Simulation summary

1. sapphire (Al2O3), vanadium atom occupying an Al lattice site, charge 0, spin 1, about C3 symmetry, nucleus: Al with 6 O at 1.85 to 1.97 Å, 3.52 Å from the atom with the most spin, mean of 6 alike: PBEsol on HSE06 geometries e²qQ/h of ²⁷Al 2.14 MHz, spin-up minus spin-down electron count in the atom's Voronoi cell 0.002 electrons
2. AlN, Ca(Al)-Zn(Al) complex, charge +1, spin 3/2, about Cs symmetry, nucleus: Al with 4 N at 1.86 to 1.89 Å, 3.97 Å from the atom with the most spin, mean of 2 alike: HSE06 hybrid DFT (remark: a state with opposed spins is lower; the ground state is unsure) e²qQ/h of ²⁷Al -3.31 MHz, ηQ 0.76, spin-up minus spin-down electron count in the atom's Voronoi cell -0.002 electrons, s contribution to the site's PAW-sphere spin magnetisation -0.003 electrons, site-projected net spin of p character (PAW sphere) -0.006 electrons, d-orbital spin population in the atom's PAW sphere 0.004 electrons